Within r²SCAN+rVV10, lanthanum lead iodide (La2PbI2) (R-3m) is found to have a hole mass (harmonic mean over directions) of 0.627 m_e. Within r²SCAN+D3(BJ), orpiment (diarsenic trisulfide) (-3.6% axial strain in the [001] direction) is found to have a hole mass (harmonic mean over directions) of 1.535 m_e, an energy relative to the unstrained cell of 8.279 meV/atom and a uniaxial stress, positive in tension of -2.948 GPa. Within LDA, CBrN (Imm2) is found to have a hole mass (harmonic mean over directions) of 1.271 m_e. Within rVV10, C4H5N3O5 (P-1) (at a pressure of 3 GPa) (remark: doubtful) is found to have a hole mass (harmonic mean over directions) of 2.958 m_e. yttrium rhodium hydride (YRhH6) (R-3m) was studied in r²SCAN, where its hole mass (harmonic mean over directions) equals 0.265 m_e. trimagnesium dinitride (P-3m1) (under biaxial strain of -3% in the (11-20) plane) was studied in optB88-vdW, where its hole mass (harmonic mean over directions) equals 0.428 m_e. Within r²SCAN-L, RbNaCu2H4 (F-43m) is found to have a hole mass (harmonic mean over directions) of 0.610 m_e. Within rev-vdW-DF2, mercury indium bromide (HgInBr4) (P-1) (fixed HgGaBr4 cell) is found to have a hole mass (harmonic mean over directions) of 1.114 m_e. Within r²SCAN, lead tin telluride (PbSn4Te5) (R-3m) (remark: doubtful) is found to have a hole mass (harmonic mean over directions) of 0.043 m_e. Within r²SCAN, barium strontium sulfide (BaSr2S3) (C2/m) is found to have a hole mass (harmonic mean over directions) of 0.590 m_e and an energy relative to the Immm order of -3.493 meV/atom. Within r²SCAN, BeZn4Se3Te2 (Imm2) is found to have a hole mass (harmonic mean over directions) of 0.306 m_e. Within LDA, Mg3SSe2 (Immm) (remark: doubtful) is found to have a hole mass (harmonic mean over directions) of 0.737 m_e. Cd3Se2Te (P3m1) was studied in r²SCAN, where its hole mass (harmonic mean over directions) equals 0.230 m_e. Within r²SCAN, gallium aluminum arsenide (GaAlAs2) (P-4m2) (+5.4% shear deformation between [100] and [001]) is found to have a hole mass (harmonic mean over directions) of 0.203 m_e, an energy relative to the unstrained cell of 12.24 meV/atom and a shear stress of 3.181 GPa. Within r²SCAN+D3(BJ), B7NP6 (I-4m2) is found to have a hole mass (harmonic mean over directions) of 0.303 m_e. Within LDA, BiTeF (P63mc) is found to have a hole mass (harmonic mean over directions) of 0.364 m_e, a shear modulus (Hill average) of 8.94 GPa, a Young's modulus (Hill average) of 24.87 GPa, an elastic constant C11 of 78.06 GPa and an elastic constant C12 of 30.43 GPa. sulphur (C2/c) (at a pressure of 8 GPa) was studied in r²SCAN+D3(BJ) (remark: doubtful), where its hole mass (harmonic mean over directions) equals 1.158 m_e. GaB5N4P2 (P-6m2) was studied in rev-vdW-DF2, where its hole mass (harmonic mean over directions) equals 0.542 m_e. Zn5SeTe4 (I-4) was studied in PBEsol, where its hole mass (harmonic mean over directions) equals 0.190 m_e, its shear modulus (Hill average) equals 24.99 GPa, its Young's modulus (Hill average) equals 64.82 GPa, its elastic constant C11 equals 80.99 GPa and its elastic constant C12 equals 36.27 GPa. NaHCl2 (Pnnm) (+4.5% axial strain in the [010] direction) was studied in TASK, where its hole mass (harmonic mean over directions) equals 1.869 m_e. 2H-molybdenum(IV) telluride (P6_3/mmc) (under biaxial strain of -0.75% in the (11-20) plane) was studied in vdW-DF3-opt2, where its hole mass (harmonic mean over directions) equals 1.339 m_e. Within r²SCAN, Ca2HgC3N6 (C2/m) is found to have a hole mass (harmonic mean over directions) of 0.923 m_e. silver indium fluoride (AgIn2F7) (R-3m) was studied in r²SCAN (remark: doubtful), where its hole mass (harmonic mean over directions) equals 6.182 m_e. NiTa2Cl12 (P-1) (-3.6% uniaxial strain along [100], other dimensions held) was studied in rVV10 (remark: doubtful), where its hole mass (harmonic mean over directions) equals 3.538 m_e.